First-principles data

We ran rigid-ion Morse (force field) on ZrSi3O8 (P-4m2) (+3% biaxial strain in the (001) plane) and found that its volume per atom is 20.8 Å³ per atom.